Computed values

* germanium-doped c-BN (F-43m) (Ge on 6.25% of B sites, 5.3×10²¹ Ge atoms per cm³), neutral dopants arranged periodically, fixed undoped r2SCAN cell, without spin-orbit interaction: r2SCAN (remark: the same calculation in HSE06 missed its lab check) m*_opt (electrons) 0.481 m_0, ħω_p 3.91 eV
* α-Ga2O3 (R-3c) with a 3.12% Ta fraction on the Ga sublattice (1.3×10²¹ cm⁻³), neutral-dopant supercell, cell held at the pristine r2SCAN lattice, point symmetry 1 at the site, spin-orbit coupling omitted: TASK on r²SCAN geometries (remark: the same calculation in HSE06 missed its lab check; another form is close in energy, and other methods may prefer it; the mass is rough, as the band is strongly mixed; dopant states pin the Fermi level, so the carrier count is an estimate) m*_opt (electrons) 0.446 m_0, ħω_p 1.54 eV